Computed values

MACE-MPA-0 (machine-learned potential) gives TaNiRh in C2, #5 (remark: doubtful: the cell and its end members may not have kept one structure) an enthalpy of mixing ΔH_mix from the Immm end members TaRh2 and TaNi2 of -25.20 meV/atom.

DFT (LDA) gives Ta2Ni3Rh in Amm2, #38 (remark: doubtful: it includes the strain energy of another functional's geometry) an enthalpy of mixing ΔH_mix from the Immm end members TaRh2 and TaNi2 of -0.867 meV/atom.